Computed values

Crystal	Symmetry	Method	Remark	Mixing energy relative to Ge₃SiO₈ and Sn₃SiO₈ in the P2/m structure [meV/atom]
Sn₂GeSiO₈	P2/m	DFT (r2SCAN)	doubtful: the cell and its end members may not have kept one structure	28.03